DFT results

DFT-PBE gives ordered Cd0.25Zn0.75O (Pm) (+3% biaxial (001) strain at constant perpendicular cell length) (remark: doubtful: the gap is so narrow that the bands may be inverted) a hole mass (harmonic mean over directions) of 0.193 m_e.
DFT-HSE06 gives pyrochlore AgTaO3 (Fd-3m) (+2.4% biaxial strain in the (110) plane) a calculated smallest direct gap of 2.974 eV.
DFT (LDA) predicts that Zn4GeSiO8 (I-4) ([001], [100] shear strain component = +3.6%) has an energy relative to the unstrained cell of 2.718 meV/atom and a shear stress of 2.167 GPa.
Stillinger-Weber (force field) predicts that Zn3SeTe2 (Imm2) has a volume of 26.5 Å³ per atom.
optB88-vdW gives HfSeTe (P3m1) (uniaxial strain ∥ [11-20]: +3%) a calculated band gap of 0.00 eV.
MACE-MPA-0 (machine-learned potential) gives Mn3Fe3GaGe (P4mm) (+1.5% isotropic strain within the (001) plane) a volume of 12.5 Å³ per atom.
DFT-PBEsol gives ordered CdS0.5Se0.5 (Cm) a volume of 26.3 Å³ per atom.
PET-OMat-S (machine-learned potential) predicts that CuAu-ordered GaAlAs2 (P-4m2) (+2% uniaxial strain along [001], other dimensions held) has a lowest optical phonon at the zone centre (negative if imaginary) of 89.49 cm⁻¹.
Experiment gives As2O3 (Fd-3m) a band gap of 4.0 eV (senarmontite type). revTPSS gives arsenolite (arsenic(III) oxide) a calculated band gap of 4.28 eV.
Experimentally, GeO2 (rutile, P42/mnm) at ambient pressure has a band gap of 4.6 eV. DFT-HSE06 gives argutite (germania) (at a pressure of 2.5 GPa) a calculated band gap of 3.68 eV.
PBE0@PBE gives In2GaAlS6 (P-6m2) a calculated smallest direct gap of 1.996 eV.
rVV10 gives PbPt3S4Se4 (P2/m) a density of states within about 0.4 eV of the Fermi level of 0.253 states/eV per atom.